Pd2Au [I4/mmm], Ga substituting for Au, 1 in 9 / r2SCAN meta-GGA / D(E) averaged from about 0.4 eV below to about 0.4 eV above E_F: 1.022 states/eV per atom